## reaction MoOCl4(g) + 3 HCOOH(g) → Mo(s) + 3 CO2(g) + 4 HCl(g) + H2O(g)
ωB97M(2) with measured sublimation enthalpies results
remark: the same calculation in ωB97M-V missed its lab check
enthalpy of reaction at 298 K: -0.85 eV

## the reaction AlH3(N(CH3)3)(g) + 1/2 [RhCl3]2(g) → Rh(s) + AlCl3(g) + N(CH3)3(g) + 3/2 H2(g)
ωB97M(2) with measured sublimation enthalpies results
remark: the same calculation in ωB97M-V missed its lab check
enthalpy of reaction at 298 K: -5.22 eV

## the reaction 1/3 Ru3(CO)12(g) + 4 O3(g) → Ru(s) + 4 CO2(g) + 4 O2(g)
ωB97M(2) with measured sublimation enthalpies results
remark: the same calculation in ωB97M-V missed its lab check
enthalpy of reaction at 298 K: -16.55 eV